DFT results

- CaCo2Si2 (space group I4/mmm, #139), r2SCAN-relaxed structure: r²SCAN + Boltzmann transport with a constant mean free path (remark: this method missed its lab check; the bands' parts of the mean Hall coefficient nearly cancel, so unequal scattering could change even its sign) ordinary R_H (B ∥ a, B → 0, 295 K) 1.87 ×10⁻¹⁰ m³/C, low-field ordinary Hall coeff. (295 K, B ∥ c, n-type negative) -2.92 ×10⁻¹⁰ m³/C, ordinary Hall coefficient R_0 in the weak-field limit at 295 K, averaged over directions (negative for electron-like carriers) 0.273 ×10⁻¹⁰ m³/C
- YNiGe2 (space group Cmcm), r2SCAN structure, axes a < c < b: PBEsol + Boltzmann transport with a constant relaxation time (remark: the same calculation in r2SCAN missed its lab check on Hall coefficients for a constant mean free path; a component's sign depends on the scattering that is assumed) ordinary R_H (B ∥ a, B → 0, 295 K) 4.93 ×10⁻¹⁰ m³/C, 295 K ordinary Hall coeff. (low field, B along b, − for electrons, + for holes) -0.086 ×10⁻¹⁰ m³/C, low-field ordinary Hall coeff. (295 K, B ∥ c, n-type negative) 1.35 ×10⁻¹⁰ m³/C, ordinary Hall coefficient R_0 in the weak-field limit at 295 K, averaged over directions (negative for electron-like carriers) 2.06 ×10⁻¹⁰ m³/C
- Lu5In3 (space group P63/mcm, #193), r2SCAN-relaxed structure: r²SCAN + spin-orbit coupling + Boltzmann transport with a constant mean free path (remark: the same calculation in r2SCAN missed its lab check; a lower, magnetic state may exist; a component's sign depends on the scattering that is assumed) ordinary R_H (B ∥ a, B → 0, 295 K) 3.82 ×10⁻¹⁰ m³/C, low-field ordinary Hall coeff. (295 K, B ∥ c, n-type negative) -3.03 ×10⁻¹⁰ m³/C, ordinary Hall coefficient R_0 in the weak-field limit at 295 K, averaged over directions (negative for electron-like carriers) 1.54 ×10⁻¹⁰ m³/C
- Ti8C5 (space group R-3m, #166), r2SCAN-relaxed structure: PBEsol + Boltzmann transport with a constant relaxation time (remark: the same calculation in r2SCAN missed its lab check on Hall coefficients for a constant mean free path) ordinary R_H (B ∥ a, B → 0, 295 K) 8.33 ×10⁻¹⁰ m³/C, low-field ordinary Hall coeff. (295 K, B ∥ c, n-type negative) -0.933 ×10⁻¹⁰ m³/C, ordinary Hall coefficient R_0 in the weak-field limit at 295 K, averaged over directions (negative for electron-like carriers) 5.24 ×10⁻¹⁰ m³/C
- Heusler ScPd2In (space group Fm-3m), r2SCAN structure: HSE06 + Boltzmann transport with a constant relaxation time (remark: the same calculation in r2SCAN missed its lab check on Hall coefficients for a constant mean free path; the lattice has imaginary phonons at 295 K in one or more functionals) weak-field ordinary Hall coefficient at 295 K 0.245 ×10⁻¹⁰ m³/C
- Lu5Ir2 (space group C2/c, #15), relaxed using the r2SCAN functional, b the shortest axis and a the longest: PBEsol + Boltzmann transport with a constant mean free path (remark: the same calculation in r2SCAN missed its lab check) ordinary Hall coefficient R_0 in the weak-field limit at 295 K, averaged over directions (negative for electron-like carriers) -4.96 ×10⁻¹⁰ m³/C
- KHgAs (space group P63/mmc, #194), r2SCAN-relaxed structure: HSE06 + Boltzmann transport with a constant relaxation time (remark: the same calculation in r2SCAN missed its lab check on Hall coefficients for a constant mean free path; without dispersion, so weakly bound layers or chains may lie too far apart; its Fermi surface is small, so slight doping could change this greatly; it has a gap, or nearly one, in some functional, so may be no metal; the mean Hall coefficient's sign depends on the scattering that is assumed; may not be converged; so anisotropic that a polycrystal's value can lie far from the mean) ordinary R_H (B ∥ a, B → 0, 295 K) -447 ×10⁻¹⁰ m³/C, low-field ordinary Hall coeff. (295 K, B ∥ c, n-type negative) -1990 ×10⁻¹⁰ m³/C, ordinary Hall coefficient R_0 in the weak-field limit at 295 K, averaged over directions (negative for electron-like carriers) -962 ×10⁻¹⁰ m³/C
- C15 LaNi2, r2SCAN-relaxed structure: LAK + Boltzmann transport with a constant mean free path (remark: the same calculation in r2SCAN missed its lab check) weak-field ordinary Hall coefficient at 295 K 2.62 ×10⁻¹⁰ m³/C
- Heusler Ni2TaGa, r2SCAN-relaxed structure: HSE06 + Boltzmann transport with a constant relaxation time (remark: the same calculation in r2SCAN missed its lab check on Hall coefficients for a constant mean free path; the lattice has imaginary phonons at 295 K in one or more functionals) weak-field ordinary Hall coefficient at 295 K 1.97 ×10⁻¹⁰ m³/C
- SrAl2Si2 (space group P-3m1, #164), r2SCAN-relaxed structure: PBEsol + Boltzmann transport with a constant mean free path (remark: the same calculation in r2SCAN missed its lab check; the mean Hall coefficient's sign depends on the scattering that is assumed; so anisotropic that a polycrystal's value can lie far from the mean) ordinary R_H (B ∥ a, B → 0, 295 K) -3.35 ×10⁻¹⁰ m³/C, low-field ordinary Hall coeff. (295 K, B ∥ c, n-type negative) -11.3 ×10⁻¹⁰ m³/C, ordinary Hall coefficient R_0 in the weak-field limit at 295 K, averaged over directions (negative for electron-like carriers) -6.00 ×10⁻¹⁰ m³/C
- C15 SrPd2, r2SCAN-relaxed structure: LAK + Boltzmann transport with a constant mean free path (remark: the same calculation in r2SCAN missed its lab check; the mean Hall coefficient's sign depends on the scattering that is assumed) weak-field ordinary Hall coefficient at 295 K -15.2 ×10⁻¹⁰ m³/C
- NbPSe (space group Immm), r2SCAN structure, axes a < b < c: r²SCAN + spin-orbit coupling + Boltzmann transport with a constant mean free path (remark: the same calculation in r2SCAN missed its lab check; a component's sign depends on the scattering that is assumed; so anisotropic that a polycrystal's value can lie far from the mean) ordinary R_H (B ∥ a, B → 0, 295 K) -0.902 ×10⁻¹⁰ m³/C, 295 K ordinary Hall coeff. (low field, B along b, − for electrons, + for holes) -7.44 ×10⁻¹⁰ m³/C, low-field ordinary Hall coeff. (295 K, B ∥ c, n-type negative) -4.32 ×10⁻¹⁰ m³/C, ordinary Hall coefficient R_0 in the weak-field limit at 295 K, averaged over directions (negative for electron-like carriers) -4.22 ×10⁻¹⁰ m³/C
- Zr5Sn3C (space group P63/mcm, #193), r2SCAN-relaxed structure: r²SCAN + spin-orbit coupling + Boltzmann transport with a constant relaxation time (remark: the same calculation in r2SCAN missed its lab check on Hall coefficients for a constant mean free path; so anisotropic that a polycrystal's value can lie far from the mean) ordinary R_H (B ∥ a, B → 0, 295 K) -5.80 ×10⁻¹⁰ m³/C, low-field ordinary Hall coeff. (295 K, B ∥ c, n-type negative) -9.23 ×10⁻¹⁰ m³/C, ordinary Hall coefficient R_0 in the weak-field limit at 295 K, averaged over directions (negative for electron-like carriers) -6.95 ×10⁻¹⁰ m³/C
- C15 HfW2 (space group Fd-3m, #227): r²SCAN + Boltzmann transport with electron-phonon scattering (remark: this method missed its lab check on Hall coefficients for a constant mean free path) weak-field ordinary Hall coefficient at 295 K 1.68 ×10⁻¹⁰ m³/C, phonon-limited Hall mobility μ_H at 295 K 16 cm² V⁻¹ s⁻¹
- Ba2Pd (space group Pnma, #62), r2SCAN-optimized geometry with lattice parameters b < a < c: r²SCAN + Boltzmann transport with a constant relaxation time (remark: this method missed its lab check on Hall coefficients for a constant mean free path; so anisotropic that a polycrystal's value can lie far from the mean) ordinary R_H (B ∥ a, B → 0, 295 K) 27.1 ×10⁻¹⁰ m³/C, 295 K ordinary Hall coeff. (low field, B along b, − for electrons, + for holes) 9.65 ×10⁻¹⁰ m³/C, low-field ordinary Hall coeff. (295 K, B ∥ c, n-type negative) 7.93 ×10⁻¹⁰ m³/C, ordinary Hall coefficient R_0 in the weak-field limit at 295 K, averaged over directions (negative for electron-like carriers) 14.9 ×10⁻¹⁰ m³/C
- LaB6 (space group Pm-3m), r2SCAN structure: r²SCAN + spin-orbit coupling + Boltzmann transport with a constant relaxation time (remark: the same calculation in r2SCAN missed its lab check on Hall coefficients for a constant mean free path) weak-field ordinary Hall coefficient at 295 K -3.67 ×10⁻¹⁰ m³/C
- Ca2Pd2Cd (space group Immm, #71), r2SCAN-optimized geometry with lattice parameters a < b < c: HSE06 + Boltzmann transport with a constant mean free path (remark: the same calculation in r2SCAN missed its lab check) ordinary R_H (B ∥ a, B → 0, 295 K) -0.160 ×10⁻¹⁰ m³/C, 295 K ordinary Hall coeff. (low field, B along b, − for electrons, + for holes) -0.537 ×10⁻¹⁰ m³/C, low-field ordinary Hall coeff. (295 K, B ∥ c, n-type negative) -0.746 ×10⁻¹⁰ m³/C, ordinary Hall coefficient R_0 in the weak-field limit at 295 K, averaged over directions (negative for electron-like carriers) -0.481 ×10⁻¹⁰ m³/C
- CaAu4Cd2 (space group I4/mmm, #139), r2SCAN-relaxed structure: r²SCAN + spin-orbit coupling + Boltzmann transport with a constant relaxation time (remark: the same calculation in r2SCAN missed its lab check on Hall coefficients for a constant mean free path; a component's sign depends on the scattering that is assumed) ordinary R_H (B ∥ a, B → 0, 295 K) 2.12 ×10⁻¹⁰ m³/C, low-field ordinary Hall coeff. (295 K, B ∥ c, n-type negative) 4.35 ×10⁻¹⁰ m³/C, ordinary Hall coefficient R_0 in the weak-field limit at 295 K, averaged over directions (negative for electron-like carriers) 2.86 ×10⁻¹⁰ m³/C
- half-Heusler ZrNiBi, r2SCAN-relaxed structure: r²SCAN + Boltzmann transport with a constant mean free path (remark: this method missed its lab check) weak-field ordinary Hall coefficient at 295 K -2.31 ×10⁻¹⁰ m³/C
- MgRuSn4 (space group I4/mcm), r2SCAN structure: HSE06 + Boltzmann transport with a constant relaxation time (remark: the same calculation in r2SCAN missed its lab check on Hall coefficients for a constant mean free path; the mean Hall coefficient's sign depends on the scattering that is assumed; so anisotropic that a polycrystal's value can lie far from the mean) ordinary R_H (B ∥ a, B → 0, 295 K) 15.1 ×10⁻¹⁰ m³/C, low-field ordinary Hall coeff. (295 K, B ∥ c, n-type negative) 22.6 ×10⁻¹⁰ m³/C, ordinary Hall coefficient R_0 in the weak-field limit at 295 K, averaged over directions (negative for electron-like carriers) 17.6 ×10⁻¹⁰ m³/C
- hexagonal zirconium monophosphide, r2SCAN-relaxed structure: LAK + Boltzmann transport with a constant mean free path (remark: the same calculation in r2SCAN missed its lab check) ordinary R_H (B ∥ a, B → 0, 295 K) -13.1 ×10⁻¹⁰ m³/C, low-field ordinary Hall coeff. (295 K, B ∥ c, n-type negative) -3.96 ×10⁻¹⁰ m³/C, ordinary Hall coefficient R_0 in the weak-field limit at 295 K, averaged over directions (negative for electron-like carriers) -10.0 ×10⁻¹⁰ m³/C
- Pt5Ga3 (space group Cmmm, #65), r²SCAN geometry, c < a < b setting: r²SCAN + spin-orbit coupling + Boltzmann transport with a constant mean free path (remark: the same calculation in r2SCAN missed its lab check; the lattice has imaginary phonons at 295 K in one or more functionals; so anisotropic that a polycrystal's value can lie far from the mean) ordinary R_H (B ∥ a, B → 0, 295 K) -3.79 ×10⁻¹⁰ m³/C, 295 K ordinary Hall coeff. (low field, B along b, − for electrons, + for holes) -2.86 ×10⁻¹⁰ m³/C, low-field ordinary Hall coeff. (295 K, B ∥ c, n-type negative) -1.98 ×10⁻¹⁰ m³/C, ordinary Hall coefficient R_0 in the weak-field limit at 295 K, averaged over directions (negative for electron-like carriers) -2.88 ×10⁻¹⁰ m³/C
- ZrPd2 (space group I4/mmm, #139), r2SCAN-relaxed structure: PBEsol + Boltzmann transport with a constant relaxation time (remark: the same calculation in r2SCAN missed its lab check on Hall coefficients for a constant mean free path; the lattice has imaginary phonons at 295 K in one or more functionals; the mean Hall coefficient's sign depends on the scattering that is assumed; so anisotropic that a polycrystal's value can lie far from the mean) ordinary R_H (B ∥ a, B → 0, 295 K) -2.25 ×10⁻¹⁰ m³/C, low-field ordinary Hall coeff. (295 K, B ∥ c, n-type negative) 0.456 ×10⁻¹⁰ m³/C, ordinary Hall coefficient R_0 in the weak-field limit at 295 K, averaged over directions (negative for electron-like carriers) -1.35 ×10⁻¹⁰ m³/C
- LaIrSi (space group P213, #198), r2SCAN-relaxed structure: PBEsol + Boltzmann transport with a constant mean free path (remark: the same calculation in r2SCAN missed its lab check) weak-field ordinary Hall coefficient at 295 K 8.43 ×10⁻¹⁰ m³/C
- BaCuN (space group C2/c), r2SCAN structure, axes b < c < a: r²SCAN + Boltzmann transport with a constant relaxation time (remark: this method missed its lab check on Hall coefficients for a constant mean free path; its Fermi surface is small, so slight doping could change this greatly; it has a gap, or nearly one, in some functional, so may be no metal; so anisotropic that a polycrystal's value can lie far from the mean) ordinary Hall coefficient R_0 in the weak-field limit at 295 K, averaged over directions (negative for electron-like carriers) -2020 ×10⁻¹⁰ m³/C
- niobium(II) oxide (space group Pm-3m, #221), r2SCAN-relaxed structure: r²SCAN + Boltzmann transport with a constant relaxation time (remark: this method missed its lab check on Hall coefficients for a constant mean free path; the mean Hall coefficient's sign depends on the scattering that is assumed) weak-field ordinary Hall coefficient at 295 K 0.151 ×10⁻¹⁰ m³/C
- 3R-Nb2CS2, r2SCAN-relaxed structure: r²SCAN + spin-orbit coupling + Boltzmann transport with a constant relaxation time (remark: the same calculation in r2SCAN missed its lab check on Hall coefficients for a constant mean free path; without dispersion, so weakly bound layers or chains may lie too far apart; the mean Hall coefficient's sign depends on the scattering that is assumed; so anisotropic that a polycrystal's value can lie far from the mean) ordinary R_H (B ∥ a, B → 0, 295 K) 1.66 ×10⁻¹⁰ m³/C, low-field ordinary Hall coeff. (295 K, B ∥ c, n-type negative) -2.63 ×10⁻¹⁰ m³/C, ordinary Hall coefficient R_0 in the weak-field limit at 295 K, averaged over directions (negative for electron-like carriers) 0.231 ×10⁻¹⁰ m³/C
- AuCu3-type LaPb3, r2SCAN-relaxed structure: LAK + Boltzmann transport with a constant mean free path (remark: the same calculation in r2SCAN missed its lab check; the mean Hall coefficient's sign depends on the scattering that is assumed) weak-field ordinary Hall coefficient at 295 K 0.736 ×10⁻¹⁰ m³/C
- Lu4PdGa12 (space group Im-3m, #229), r2SCAN-relaxed structure: r²SCAN + Boltzmann transport with a constant relaxation time (remark: this method missed its lab check on Hall coefficients for a constant mean free path) weak-field ordinary Hall coefficient at 295 K 1.46 ×10⁻¹⁰ m³/C
- ReAl12 (space group Im-3, #204), r2SCAN-relaxed structure: r²SCAN + Boltzmann transport with a constant relaxation time (remark: this method missed its lab check on Hall coefficients for a constant mean free path) weak-field ordinary Hall coefficient at 295 K 8.31 ×10⁻¹⁰ m³/C
- CrB-type yttrium monosilicide (space group Cmcm, #63), r²SCAN geometry, c < a < b setting: LAK + Boltzmann transport with a constant relaxation time (remark: the same calculation in r2SCAN missed its lab check on Hall coefficients for a constant mean free path; so anisotropic that a polycrystal's value can lie far from the mean) ordinary R_H (B ∥ a, B → 0, 295 K) 0.965 ×10⁻¹⁰ m³/C, 295 K ordinary Hall coeff. (low field, B along b, − for electrons, + for holes) 7.69 ×10⁻¹⁰ m³/C, low-field ordinary Hall coeff. (295 K, B ∥ c, n-type negative) 4.84 ×10⁻¹⁰ m³/C, ordinary Hall coefficient R_0 in the weak-field limit at 295 K, averaged over directions (negative for electron-like carriers) 4.50 ×10⁻¹⁰ m³/C
- LaRuSi2 (space group P21/m, #11), r2SCAN-optimized geometry with lattice parameters b < a < c: HSE06 + Boltzmann transport with a constant relaxation time (remark: the same calculation in r2SCAN missed its lab check on Hall coefficients for a constant mean free path; a component's sign depends on the scattering that is assumed) ordinary Hall coefficient R_0 in the weak-field limit at 295 K, averaged over directions (negative for electron-like carriers) 1.55 ×10⁻¹⁰ m³/C